Computed values

Fe₂Co₃PtNi₂ in R3m, rhombohedral | PET-OMat-S (machine-learned potential) | elastic stiffness constant C44: 65.11 GPa | maximum zone-centre vibrational frequency of the computational cell: 288.9 cm^-1
NiAgCu₂ in P-3m1, trigonal | EAM (force field) | elastic stiffness constant C44: 26.79 GPa | Voigt-Reuss-Hill Poisson ratio ν_VRH: 0.381 | polycrystalline longitudinal sound velocity: 4.131 km/s | shear sound speed (polycrystalline): 1.810 km/s | Θ_D (elastic): 256.4 K
PbSi₂Ge₃ in P3m1, trigonal | PET-OMat-S (machine-learned potential) | elastic stiffness constant C44: 27.09 GPa
CoCu in P-6m2, hexagonal | MACE-MPA-0 (machine-learned potential) | elastic stiffness constant C44: 46.97 GPa
ScInO₃ in R3c, rhombohedral | DFT (PBEsol) | elastic stiffness constant C44: 71.22 GPa | Voigt-Reuss-Hill Poisson ratio ν_VRH: 0.323 | polycrystalline longitudinal sound velocity: 6.898 km/s | shear sound speed (polycrystalline): 3.528 km/s | Θ_D (elastic): 511.2 K
SnGeSi₁₄ in R3, rhombohedral | SevenNet-0 (machine-learned potential) | elastic stiffness constant C44: 23.22 GPa | maximum zone-centre vibrational frequency of the computational cell: 389.0 cm^-1 | energy relative to the composition-weighted average of GeSi₇ and SnSi₇ in their R3 forms: 2.312 meV atom⁻¹
Al3N2P in P3m1 | PET-OMat-S (machine-learned potential) | elastic stiffness constant C44: 68.37 GPa | Voigt-Reuss-Hill Poisson ratio ν_VRH: 0.266 | empirically predicted hardness H_V: 10.80 GPa
CdZn₂TeSe₂ in P3m1, trigonal | Stillinger-Weber (force field) | elastic stiffness constant C44: 28.59 GPa | maximum zone-centre vibrational frequency of the computational cell: 309.3 cm^-1 | energy relative to the composition-weighted average of CdZn₂Se₃ and CdZn₂Te₃ in their P3m1 forms: 2.091 meV atom⁻¹
Hf₅Co₄Ni in P4/mmm, tetragonal | PET-OMat-S (machine-learned potential) | elastic stiffness constant C44: 51.61 GPa | Voigt-Reuss-Hill Poisson ratio ν_VRH: 0.338
Mg₂SnSiN₄ in I-4, tetragonal | PET-MAD-S 1.6+D3(BJ) (machine-learned potential) | elastic stiffness constant C44: 137.0 GPa | Voigt-Reuss-Hill Poisson ratio ν_VRH: 0.264 | polycrystalline longitudinal sound velocity: 7.889 km/s | shear sound speed (polycrystalline): 4.469 km/s | Θ_D (elastic): 644.9 K
barium tellurate in I4₁/a, tetragonal | SevenNet-0 (machine-learned potential) | elastic stiffness constant C44: 19.94 GPa | maximum zone-centre vibrational frequency of the computational cell: 738.2 cm^-1 | Voigt-Reuss-Hill Poisson ratio ν_VRH: 0.333 | polycrystalline longitudinal sound velocity: 3.924 km/s | shear sound speed (polycrystalline): 1.964 km/s | Θ_D (elastic): 250.5 K
HfZrSiGeO₈ in I-4m2, tetragonal | MACE-MPA-0+D3(BJ) (machine-learned potential) | elastic stiffness constant C44: 84.24 GPa | maximum zone-centre vibrational frequency of the computational cell: 938.2 cm^-1 | energy relative to the composition-weighted average of HfZrSi₂O₈ and HfZrGe₂O₈ in their I-4m2 forms: 4.374 meV atom⁻¹ | Voigt-Reuss-Hill Poisson ratio ν_VRH: 0.316 | polycrystalline longitudinal sound velocity: 7.360 km/s | shear sound speed (polycrystalline): 3.814 km/s
ThGeTe in I4/mmm, tetragonal | SevenNet-l3i5 (machine-learned potential) | elastic stiffness constant C44: 31.95 GPa | Voigt-Reuss-Hill Poisson ratio ν_VRH: 0.307
MnFeCo3Ni3 in P4mm | MACE-MPA-0 (machine-learned potential) | elastic stiffness constant C44: 122.8 GPa | Voigt-Reuss-Hill Poisson ratio ν_VRH: 0.285
Mg₂CdZnO₄ in P3m1, trigonal | SevenNet-l3i5 (machine-learned potential) | elastic stiffness constant C44: 32.34 GPa
MgPbSSe in R3m, rhombohedral | PET-MAD-S 1.6 (machine-learned potential) | elastic stiffness constant C44: 38.68 GPa | Voigt-Reuss-Hill Poisson ratio ν_VRH: 0.262 | polycrystalline longitudinal sound velocity: 4.111 km/s | shear sound speed (polycrystalline): 2.333 km/s | Θ_D (elastic): 269.9 K
Ru₃Ga in P6₃/mmc, hexagonal | MACE-MPA-0 (machine-learned potential) | elastic stiffness constant C44: 66.94 GPa
YScInN₃ in I4mm, tetragonal | PET-OMAD-S (machine-learned potential) | elastic stiffness constant C44: 110.3 GPa | Voigt-Reuss-Hill Poisson ratio ν_VRH: 0.243 | polycrystalline longitudinal sound velocity: 6.993 km/s | shear sound speed (polycrystalline): 4.072 km/s | Θ_D (elastic): 575.9 K
InAlS₃ in R3c, rhombohedral | MACE-MPA-0 (machine-learned potential) | elastic stiffness constant C44: 25.19 GPa | maximum zone-centre vibrational frequency of the computational cell: 329.4 cm^-1 | Voigt-Reuss-Hill Poisson ratio ν_VRH: 0.327 | polycrystalline longitudinal sound velocity: 5.553 km/s | shear sound speed (polycrystalline): 2.818 km/s | Θ_D (elastic): 347.3 K
ZrNb₃C₂N₂ in P3m1, trigonal | PET-OMat-S (machine-learned potential) | elastic stiffness constant C44: 100.6 GPa | Voigt-Reuss-Hill Poisson ratio ν_VRH: 0.286 | polycrystalline longitudinal sound velocity: 7.636 km/s | shear sound speed (polycrystalline): 4.181 km/s | Θ_D (elastic): 615.8 K
Mg₆TeSeO₁₂ in R-3, rhombohedral | MACE-MPA-0+D3(BJ) (machine-learned potential) | elastic stiffness constant C44: 75.73 GPa | maximum zone-centre vibrational frequency of the computational cell: 773.8 cm^-1 | energy relative to the composition-weighted average of Mg₃TeO₆ and Mg₃SeO₆ in their R-3 forms: 7.901 meV atom⁻¹ | Voigt-Reuss-Hill Poisson ratio ν_VRH: 0.275 | polycrystalline longitudinal sound velocity: 7.537 km/s | shear sound speed (polycrystalline): 4.202 km/s
BiSbSe₃ in R3m, rhombohedral | PET-OMat-S+D3(BJ) (machine-learned potential) | elastic stiffness constant C44: 22.13 GPa | Voigt-Reuss-Hill Poisson ratio ν_VRH: 0.288
CaHgAs in P-62m | PET-OMAD-S (machine-learned potential) | elastic stiffness constant C44: 13.12 GPa
TiMoC in P3m1, trigonal | PET-OMat-S (machine-learned potential) | elastic stiffness constant C44: 65.49 GPa | Voigt-Reuss-Hill Poisson ratio ν_VRH: 0.317 | polycrystalline longitudinal sound velocity: 6.934 km/s | shear sound speed (polycrystalline): 3.591 km/s | Θ_D (elastic): 513.2 K